Simulation summary

| formula | space group | theory | K0 [GPa] |
|---|---|---|---|
| Sr3Ir4Ge4 | I-43m | DFT-r2SCAN | 122 |
| SrRhPdGa2 | P4/nmm | DFT-r2SCAN | 98 |
| TiNi2Al3 | P4/mmm | DFT-r2SCAN | 150 |
| Cu2CrSe4 | I-42m | r2SCAN+rVV10 | 32 |
| K3CeY2Se6 | C2/m | r2SCAN+rVV10 | 40 |
| TiCoRhCu | Pmmm | DFT-r2SCAN | 192 |
| Ba5Ag2Sn | I4/mcm | DFT-r2SCAN | 20 |
| Mg2Zr3Rh3 | P63/mcm | DFT-r2SCAN | 127 |